According to HSE06+D3(BJ), Pt4SSe6Te in #156 (remark: doubtful: it relaxed to a cell whose proportions differ from the given one's by over 8%) has a cell volume per atom of 19 Å^3/atom.
At the vdW-DF2 level, Au9AgIn2 in I4/mmm (I4/mmm order with 67% unlike pairs) (remark: doubtful: it includes the strain energy of another functional's geometry) shows a ΔEf of 0.1 eV atom⁻¹.
According to HSE06, CaNa2Se2 in #164 (using the CaAg2Se2 cell parameters) has a calculated band gap of 3.8 eV.
According to PBEsol+DMFT, Ba4BiNiO8 in #65 (uniaxial strain ε = +1.5% along [001]) has a maximum PM-phase persistent d-shell moment of 0.611 μB, a largest unscreened (instantaneous) d-shell local moment of 1.312 μB and an effective mass enhancement of 2.415.
At the PET-OMat-S (machine-learned potential) level, PSiTl in #160 (remark: without LO-TO splitting) shows an ω_max(Γ) of 442 1/cm.
At the mBJ level, Ruddlesden-Popper Ba2O4Sn (at 3 GPa) shows an electron effective mass of 0.47 m0.
At the PBEsol level, AuLaSe2 in #7 (remark: doubtful) shows a direction-averaged hole mass mh (harmonic mean) of 0.823 m0.
At the LDA level, CaH4K2 in #139 (remark: doubtful) shows a direction-averaged hole mass mh (harmonic mean) of 2.142 m0.
At the HSE06 level, Cu2GeHgSeTe3 in #8 (using the Cu2HgGeSTe3 cell parameters) (remark: doubtful) shows a calculated band gap of 0.3 eV.
According to PET-OMat-S (machine-learned potential), CaPt6Ti in #123 has a Voigt–Reuss–Hill shear modulus of 72.25 GPa, an aggregate Young's modulus Y (VRH) of 189.9 GPa, an elastic stiffness coefficient c11 of 235.8 GPa, an elastic stiffness coefficient c12 of 142.6 GPa, an elastic stiffness coefficient c13 of 135.2 GPa and an elastic stiffness coefficient c33 of 235.0 GPa.
According to PBEsol, CoCr2Se6Ti in #146 has a net magnetization of 0.5 μB per atom.
According to rMS-RPBEl, Ir7Zn in #225 has a ΔEf of 0.0 eV atom⁻¹.
At the HSE06 level, TiMo2Si3Ge3 in C2 (+1.2% uniaxial strain along [010]) shows a calculated band gap of 0.0 eV.
According to HSE06, Y3Cu3SeS5 in P31m has a calculated band gap of 2.4 eV.
According to CHGNet 0.3.0 (machine-learned potential), Mg3MnN2O in P4/mmm has an incompressibility of 94 GPa.
At the BLYP level, Ba2ScFeO6 in P4/mmm (spins 120° spiral) (remark: doubtful) shows an energy relative to the FM-initialized state of 58.23 meV per Fe atom.
According to MACE-MPA-0 (machine-learned potential), Mg2LuSbO6 in C2/m has a lowest Γ-point phonon frequency excluding acoustic modes (imaginary reported as negative) of 54.64 1/cm.
According to PET-OMat-S (machine-learned potential), Rh4AuPb3 in P4/mmm has a ΔEf of 0.1 eV atom⁻¹.
At the r²SCAN level, Cs2PbZn2S4 in C2/m (-0.8% biaxial strain in the (001) plane) shows an a of 15.83 Å, a unit-cell edge length b of 4.065 Å, a unit-cell parameter c of 8.198 Å, a crystal density of 4.896 g/cc, a mean distance to the closest neighbouring atom of 2.654 Å and a shortest bond length from Pb to its first coordination sphere of 2.946 Å.
According to HSE06, GeO3Zr in #99 has a calculated band gap of 2.3 eV.
According to M06-SX, hcp In in P63/mmc has a calculated band gap of 0.0 eV. In experiments on In (I4/mmm), the band gap is 0 eV (a metal, no gap).
According to r²SCAN, CN4NbZr4 in #160 (biaxially strained by +3.6% in the (0001) plane, cell otherwise fixed) has a total energy per atom referenced to zero strain of 55.77 meV atom⁻¹ and an avg. in-plane stress (+ = tension) of 19.27 GPa.
At the LDA level, PdIn in Pm-3m shows a N(E) within ~0.2 eV of EF of 0.382 states/eV per atom and a Fermi velocity averaged over the Fermi surface of 9.235 10⁵ m/s.
According to PBEsol, Cl6GaInMn in #149 (FM spin arrangement) has a ΔEf of -1.0 eV atom⁻¹.
According to PBEsol, Ge4LaNi2Y in #38 has a cell volume per atom of 18 Å^3/atom.
According to HISS, Ru6Rh4CuNi in P3m1 has a calculated band gap of 0.0 eV.
At the PET-OMat-S (machine-learned potential) level, CaK2Se4Ti in #1 shows an isotropic aggregate VS of 2.197 km/s and a Debye temperature from elastic constants of 239.5 K.
At the PBEsol level, Fe7Pd2 in #164 (using the Fe7Co2 cell parameters) shows a N(E) within ~0.2 eV of EF of 1.229 states/eV per atom, a spin polarization near the Fermi level of -30.51 %, a largest on-site spin moment of 2.578 μB, an E_MAE (easy axis > 0) of -0.068 meV atom⁻¹, a volumetric magnetocrystalline anisotropy Kmc (positive for easy axis, negative for easy plane) of -0.987 MJ/m³ and an orbital magnetic moment μL of the most magnetic species of 0.041 μB.
At the PBEsol level, Ag3SCl2 in Immm shows a ΔEf of -0.3 eV atom⁻¹.
At the PBEsol+DMFT level, Co8Fe4Ge3Si in #221 shows a calculated band gap of 0.0 eV.
According to r²SCAN, Mo2GaC MAX phase in P63/mmc has a cell volume per atom of 13 Å^3/atom.
At the LDA level, Ag4Ni3Sr2 in #69 shows a calculated band gap of 0.0 eV.